DFT results

S (Pnnm) by HSE06+D3 -> computed Eg^dir 3.30 eV, theoretical density 2.13 g/cm3, decomposition energy ΔEd (compound minus competing phases) 12 meV/atom [observed: density = 2.036 g/cm³ (S12 (orthorhombic))]